We ran AM05 on Al3In2Sb5(100) (space group #119) (6.7 Å film) and found that its E_vac − E_VBM is 4.58 eV.